Computed values

InGaZnO<sub>4</sub> (amorphous), In atom (bonded to 6 O; 2.59 Å from the defect) at interstitial H (charge +1; as a hydroxyl; nearest metals Zn at 2.2 Å, In at 2.5 Å, In at 2.6 Å, Ga at 2.6 Å and In at 2.7 Å)
functional: HSE06 on r²SCAN geometries
remark: such values missed their lab check, which had only other elements; a learned potential made the glass
quadrupole coupling C_Q of ¹¹⁵In: -160 MHz

amorphous mixed oxide of indium, gallium and zinc in the atomic proportions 10:1:1, In atom (neighbours O at 2.10, 2.14, 2.18 and 2.27 Å; H at 1.90 Å; nearest metal In at 3.27 Å; 1.9 Å from the defect) at an O vacancy holding one H (charge +1; as H on metal; the missing O was bonded to 3 In; nearest metals In at 2.1 Å, In at 2.2 Å, In at 2.3 Å, In at 3.5 Å and In at 3.8 Å)
functional: HSE06 on r²SCAN geometries
remark: such values missed their lab check, which had only other elements; a learned potential made the glass
quadrupole coupling C_Q of ¹¹⁵In: 124 MHz
field-gradient asymmetry η: 0.56

amorphous In-Ga-Zn oxide (In:Ga:Zn = 5:1:6), In atom (bonded to 4 O and 1 H; to 4 O without the defect; 2.03 Å from the defect) at interstitial H (charge -1; as H on metal; nearest metals Zn at 1.7 Å, In at 2.0 Å, In at 2.6 Å, Zn at 3.0 Å and Ga at 3.1 Å)
functional: r2SCAN
remark: such values missed their lab check, which had only other elements; a learned potential made the glass; usually not the lowest form at this charge
quadrupole coupling C_Q of ¹¹⁵In: -393 MHz
field-gradient asymmetry η: 0.44

amorphous indium-gallium oxide (3:1 In:Ga), In atom (bonded to 6 O; 3.71 Å from the defect) at an O vacancy holding one H (charge -1; as H on metal; the missing O was bonded to 2 In and 2 Ga; nearest metals Ga at 2.0 Å, In at 2.2 Å, In at 2.4 Å, Ga at 2.5 Å and Ga at 3.3 Å)
functional: LAK on r²SCAN geometries
remark: such values missed their lab check, which had only other elements; a learned potential made the glass; it may ionize in a larger cell; metals trap two of the electrons, and in HSE06 such forms are almost never as stable as charge +1; includes a lasting rearrangement of the glass
quadrupole coupling C_Q of ¹¹⁵In: 172 MHz

amorphous mixed oxide of indium, gallium and zinc in the atomic proportions 3:1:1, In atom (bonded to 6 O at 2.14 to 2.37 Å), pristine structure from quench run 3
functional: LAK on r²SCAN geometries
remark: such values missed their lab check, which had only other elements; a learned potential made the glass
quadrupole coupling C_Q of ¹¹⁵In: -100 MHz

amorphous In-Ga-Zn oxide (In:Ga:Zn = 5:1:3), In atom (with a share of the trapped electrons; neighbours O at 2.12, 2.27, 2.29, 2.34 and 2.36 Å; nearest metal Zn at 2.84 Å; 2.01 Å from the defect) at an O vacancy (charge 0; the missing O was bonded to 3 In; nearest metals In at 2.0 Å, Zn at 2.2 Å, In at 2.4 Å, In at 2.5 Å and In at 2.9 Å)
functional: r2SCAN
remark: such values missed their lab check, which had only other elements; a learned potential made the glass; the structure isn't a minimum in HSE06; it may ionize in a larger cell
quadrupole coupling C_Q of ¹¹⁵In: -174 MHz
field-gradient asymmetry η: 0.76

amorphous mixed oxide of indium, gallium and zinc in the atomic proportions 4:2:3, In atom (bonded to 5 O; 2.57 Å from the defect) at an O vacancy holding two H (charge +2; as one H on metal and a hydroxyl; the missing O was bonded to 3 In; nearest metals In at 2.0 Å, In at 2.2 Å, In at 2.2 Å, Ga at 3.0 Å and Zn at 3.1 Å)
functional: HSE06 on r²SCAN geometries
remark: such values missed their lab check, which had only other elements; a learned potential made the glass
quadrupole coupling C_Q of ¹¹⁵In: -241 MHz

amorphous mixed oxide of indium, gallium and zinc in the atomic proportions 1:1:2, In atom (with a share of the trapped electrons; neighbours O at 2.18, 2.19, 2.31 and 2.32 Å; nearest metal In at 2.89 Å; 3.76 Å from the defect) at interstitial H (charge -1; as a hydroxyl; nearest metals Ga at 2.3 Å, Zn at 2.4 Å, Zn at 2.5 Å, Zn at 2.5 Å and In at 3.1 Å)
functional: HSE06 on r²SCAN geometries
remark: such values missed their lab check, which had only other elements; a learned potential made the glass; it may ionize in a larger cell; metals trap two of the electrons, and in HSE06 such forms are almost never as stable as charge +1
quadrupole coupling C_Q of ¹¹⁵In: -298 MHz
field-gradient asymmetry η: 0.14

amorphous indium-gallium oxide (1:1 In:Ga), In atom (bonded to 5 O; to 6 O without the defect; 2.52 Å from the defect) at an O vacancy (charge +2; the missing O was bonded to 2 In and 1 Ga; nearest metals Ga at 2.5 Å, In at 2.5 Å, In at 2.6 Å, Ga at 2.7 Å and In at 3.4 Å)
functional: r2SCAN
remark: such values missed their lab check, which had only other elements; a learned potential made the glass
quadrupole coupling C_Q of ¹¹⁵In: 234 MHz
field-gradient asymmetry η: 0.86

amorphous mixed oxide of indium, gallium and zinc in the atomic proportions 2:1:3, In atom (bonded to 6 O; 3.34 Å from the defect) at an O vacancy (charge +2; the missing O was bonded to 2 In and 1 Zn; nearest metals Zn at 2.1 Å, In at 2.2 Å, In at 2.3 Å, In at 3.3 Å and Zn at 3.5 Å)
functional: r2SCAN
remark: such values missed their lab check, which had only other elements; a learned potential made the glass; the sign means little, as η is near 1
quadrupole coupling C_Q of ¹¹⁵In: -208 MHz
field-gradient asymmetry η: 0.94

amorphous indium-zinc oxide (1:1 In:Zn), In atom (bonded to 6 O at 2.15 to 2.23 Å), pristine structure from quench run 3
functional: r2SCAN
remark: such values missed their lab check, which had only other elements; a learned potential made the glass
quadrupole coupling C_Q of ¹¹⁵In: -109 MHz
field-gradient asymmetry η: 0.85

In<sub>2</sub>O<sub>3</sub> (amorphous), In atom (bonded to 5 O; 4.00 Å from the defect) at an O vacancy (charge +2; the missing O was bonded to 3 In; nearest metals In at 2.5 Å, In at 2.9 Å, In at 3.2 Å, In at 3.6 Å and In at 3.8 Å)
functional: LAK on r²SCAN geometries
remark: such values missed their lab check, which had only other elements; a learned potential made the glass; includes a lasting rearrangement of the glass; the sign means little, as η is near 1
quadrupole coupling C_Q of ¹¹⁵In: -150 MHz

amorphous mixed oxide of indium, gallium and zinc in the atomic proportions 3:1:2, In atom (bonded to 6 O at 2.13 to 2.28 Å), pristine structure from quench run 1
functional: r2SCAN
remark: such values missed their lab check, which had only other elements; a learned potential made the glass
quadrupole coupling C_Q of ¹¹⁵In: 155 MHz
field-gradient asymmetry η: 0.63

amorphous mixed oxide of indium, gallium and zinc in the atomic proportions 2:1:2, In atom (bonded to 5 O; 3.79 Å from the defect) at interstitial H (charge -1; as a hydroxyl; nearest metals In at 2.6 Å, In at 2.6 Å, Zn at 2.7 Å, Zn at 2.8 Å and Zn at 3.0 Å)
functional: LAK on r²SCAN geometries
remark: such values missed their lab check, which had only other elements; a learned potential made the glass; it may ionize in a larger cell; metals trap two of the electrons, and in HSE06 such forms are almost never as stable as charge +1; includes a lasting rearrangement of the glass; the sign means little, as η is near 1
quadrupole coupling C_Q of ¹¹⁵In: -207 MHz

amorphous indium-zinc oxide (5:1 In:Zn), In atom (bonded to 6 O at 2.12 to 2.26 Å), pristine structure from quench run 1
functional: HSE06 on r²SCAN geometries
remark: such values missed their lab check, which had only other elements; a learned potential made the glass
quadrupole coupling C_Q of ¹¹⁵In: 156 MHz

amorphous mixed oxide of indium, gallium and zinc in the atomic proportions 3:2:1, In atom (bonded to 5 O at 2.07 to 2.18 Å) (the lower in coupling of 2 such), pristine structure from quench run 1
functional: LAK on r²SCAN geometries
remark: such values missed their lab check, which had only other elements; a learned potential made the glass
quadrupole coupling C_Q of ¹¹⁵In: 177 MHz

amorphous mixed oxide of indium, gallium and zinc in the atomic proportions 1:1:4, In atom (bonded to 6 O; to 5 O without the defect; 1.85 Å from the defect) at an O vacancy (charge +2; the missing O was bonded to 2 In, 1 Ga and 1 Zn; nearest metals In at 1.9 Å, Zn at 2.0 Å, Ga at 2.4 Å, In at 2.6 Å and Zn at 3.2 Å)
functional: LAK on r²SCAN geometries
remark: such values missed their lab check, which had only other elements; a learned potential made the glass
quadrupole coupling C_Q of ¹¹⁵In: 207 MHz

amorphous mixed oxide of indium, gallium and zinc in the atomic proportions 2:1:1, In atom (bonded to 5 O; 3.78 Å from the defect) at an O vacancy holding one H (charge -1; as H on metal; the missing O was bonded to 1 Ga and 2 Zn; nearest metals Zn at 1.6 Å, Ga at 1.6 Å, Zn at 2.2 Å, Zn at 2.6 Å and In at 3.3 Å)
functional: HSE06 on r²SCAN geometries
remark: such values missed their lab check, which had only other elements; a learned potential made the glass; the structure isn't a minimum in HSE06; it may ionize in a larger cell; metals trap two of the electrons, and in HSE06 such forms are almost never as stable as charge +1
quadrupole coupling C_Q of ¹¹⁵In: 249 MHz

amorphous In-Ga-Zn oxide (In:Ga:Zn = 1:3:6), In atom (bonded to 4 O; to 5 O without the defect; 2.66 Å from the defect) at an O vacancy holding one H (charge +1; as H on metal; the missing O was bonded to 1 In, 1 Ga and 1 Zn; nearest metals Ga at 2.0 Å, Zn at 2.3 Å, In at 2.7 Å, Zn at 3.3 Å and Zn at 3.5 Å)
functional: HSE06 on r²SCAN geometries
remark: such values missed their lab check, which had only other elements; a learned potential made the glass; includes a lasting rearrangement of the glass
quadrupole coupling C_Q of ¹¹⁵In: 630 MHz

amorphous indium-zinc oxide (2:1 In:Zn), In atom (bonded to 4 O; 3.36 Å from the defect) at interstitial H (charge -1; as H on metal; nearest metals In at 1.9 Å, In at 1.9 Å, In at 3.0 Å, In at 3.1 Å and In at 3.4 Å)
functional: LAK on r²SCAN geometries
remark: such values missed their lab check, which had only other elements; a learned potential made the glass; the structure isn't a minimum in HSE06; usually not the lowest form at this charge
quadrupole coupling C_Q of ¹¹⁵In: -229 MHz

amorphous indium-gallium oxide (1:2 In:Ga), In atom (bonded to 6 O; 2.72 Å from the defect) at interstitial H (charge -1; as a hydroxyl; nearest metals In at 2.4 Å, In at 2.7 Å, In at 2.7 Å, In at 2.8 Å and In at 3.0 Å)
functional: r2SCAN
remark: such values missed their lab check, which had only other elements; a learned potential made the glass; it may ionize in a larger cell; metals trap two of the electrons, and in HSE06 such forms are almost never as stable as charge +1; includes a lasting rearrangement of the glass
quadrupole coupling C_Q of ¹¹⁵In: -221 MHz
field-gradient asymmetry η: 0.86

amorphous mixed oxide of indium, gallium and zinc in the atomic proportions 1:2:1, In atom (bonded to 5 O; 3.77 Å from the defect) at an O vacancy holding one H (charge +1; as H on metal; the missing O was bonded to 1 Ga and 3 Zn; nearest metals Zn at 1.7 Å, Zn at 1.9 Å, Zn at 2.1 Å, Ga at 2.7 Å and In at 3.5 Å)
functional: HSE06 on r²SCAN geometries
remark: such values missed their lab check, which had only other elements; a learned potential made the glass
quadrupole coupling C_Q of ¹¹⁵In: -129 MHz